Calculated properties

Bi2MnBa2 in No. 72 | DFT (r2SCAN) | density 6.43 g/cm³ | energy above competing phases -28 meV/atom | cohesive energy 3.29 eV/atom
Li2NiTcO4 in P2/m | r2SCAN+U | density 5.28 g/cm³ | energy above competing phases 33 meV/atom
GaIr3Ca2 in No. 194 | DFT (r2SCAN) | density 11.30 g/cm³ | states at Fermi level 0.568 per eV per atom
W2CaO7 in No. 166 | DFT (PBE) | density 3.37 g/cm³ | cohesive energy 6.50 eV/atom
Cs2GeI2Br4 in No. 139 | r2SCAN+rVV10 | density 4.66 g/cm³ | energy above competing phases 19 meV/atom | cohesive energy 2.78 eV/atom
HfMnF6 in No. 225 | DFT (r2SCAN) | density 4.17 g/cm³ | energy above competing phases 1 meV/atom | cohesive energy 5.49 eV/atom [measured: density = 4.25 g/cm³ (X-ray density, X-ray powder diffraction)]
Pb6Ge4Te5S5 in No. 8 | DFT (PBE) | density 6.85 g/cm³ | energy above competing phases 29 meV/atom | cohesive energy 3.34 eV/atom
PbZnCa in No. 194 | DFT (r2SCAN) | density 6.62 g/cm³ | energy above competing phases 45 meV/atom | cohesive energy 2.57 eV/atom | states at Fermi level 0.08 per eV per atom
TlSbTeSe in No. 14 | DFT (r2SCAN) | density 6.82 g/cm³ | energy above competing phases 26 meV/atom | cohesive energy 2.66 eV/atom
NiCeC2 in No. 9, no spin | DFT (r2SCAN) | density 7.23 g/cm³ | cohesive energy 6.25 eV/atom | states at Fermi level 1.132 per eV per atom
GaKGeAs2 in No. 186 | DFT (r2SCAN) | density 4.34 g/cm³ | cohesive energy 3.10 eV/atom
Pt4CoMn2 in No. 10 | DFT (r2SCAN) | density 15.58 g/cm³ | energy above competing phases 35 meV/atom | cohesive energy 5.33 eV/atom | states at Fermi level 0.42 per eV per atom
La3Ir9Pb2B4 in P6/mmm | DFT (r2SCAN) | density 14.78 g/cm³ | energy above competing phases 31 meV/atom | cohesive energy 6.51 eV/atom | states at Fermi level 0.40 per eV per atom
NiFeCl4 in Imma | DFT (PBE) | density 3.30 g/cm³ | energy above competing phases 20 meV/atom | cohesive energy 3.26 eV/atom | states at Fermi level 0.76 per eV per atom
NiKGe in No. 129 | r2SCAN+rVV10 | density 3.36 g/cm³ | energy above competing phases 90 meV/atom | cohesive energy 3.45 eV/atom | states at Fermi level 0.53 per eV per atom
lithium monosilicide in No. 88 | r2SCAN+rVV10 | density 1.88 g/cm³ | energy above competing phases -9 meV/atom | cohesive energy 3.43 eV/atom [measured: density = 1.852 g/cm³]